Simulation summary

the nitrogen-on-oxygen substitutional defect in InGaZnO4 (amorphous) (fourfold-coordinated O site, originally 1.90 Å from Ga, 2.13 Å from Zn, 2.18 and 2.25 Å from two In) was studied in hybrid DFT (HSE06) (remark: a learned potential made the glass; not checked against measurements, and a related check on crystals missed; the RPA puts such levels lower in energy; one site in one model), where its transition level below conduction band (+1/-1) equals 0.98 eV.